AlLiSe4Zn2 (#82) by DFT (PBEsol) -> Debye temperature from elastic constants 267.8 K
AuPtTi2 (#65) by MACE-MPA-0 (machine-learned potential) -> cell volume per atom 16.2 Å^3/atom
AsO3Y (#160) by PET-MAD-S 1.6 (machine-learned potential) -> bulk modulus 75 GPa
HfTaZn (#46) by rev-vdW-DF2 -> density of states N(E) averaged over approximately E_F ± 0.2 eV 0.786 states/eV per atom
NO2 (#204), pressurized to 4 GPa by HSE06+D3 -> calculated energy gap 4.46 eV
V4C2As3P (Pm) by rVV10 (remark: doubtful: the cell and its end members may not have kept one structure) -> energy of mixing ΔE_mix (reference states: V2CAs2 and V2CP2, both in space group R-3m) 17.98 meV/atom
HgKNaTe2 (#119) by MS2 -> E_form -0.72 eV per atom
BaIrSiO6 (P312) by HSE06 hybrid DFT -> lowest zone-centre optic mode frequency (negative when imaginary) 87.72 cm^-1